DFT results

crystal & space group & method & remark & ΔE relative to P6/mmm [meV atom⁻¹] \\
\hline
tungsten(VI) sulfide (WS$_3$) & Pm$\bar{3}$m & r²SCAN & doubtful: it includes the strain energy of another functional's geometry & 52.38 \\